Compound & Space group & Case & Theory & Result \\
\hline
Hg2Se4TeZn3 & Imm2, orthorhombic & - & DFT-r2SCAN & a-axis length 4.188 Å; cell parameter along the b axis 4.207 Å; c 30.02 Å; mass density 6.535 g/cm³; average nearest-neighbor distance 2.551 Å; minimum nearest-neighbour distance 2.474 Å \\
SSb6Te8 & Cm, monoclinic & neutral missing tellurium atom (VTe) (site 1 of 5), 30-atom cell, from the pure elements & PET-OMAD-S+D3(BJ) (machine-learned potential) & defect formation energy 1.4 eV \\